Simulation summary

1. silicon disulfide (Pnnm, #58): optB88-vdW lowest zone-centre optic mode frequency (negative when imaginary) -212.2 cm^-1